Computed values

Task: estimate the DFT (PBEsol) result for fluorite-type SrCl₂ (-1.5% uniaxial strain along [111]).
Answer: E(ε) − E(0) 0.614 meV per atom and stress along the uniaxial loading direction (positive for tension) -0.438 GPa